DFT results

| Compound | Symmetry | Method | Mean atoms-in-molecules (AIM) charge on Mg [e] | Mean atoms-in-molecules (AIM) charge on In [e] | Mean atoms-in-molecules (AIM) charge on Ga [e] |
|---|---|---|---|---|---|
| Mg-In-Ga compound Mg<sub>5</sub>InGa<sub>2</sub> | Imm2 | r2SCAN | 1.32 | -2.86 | -1.86 |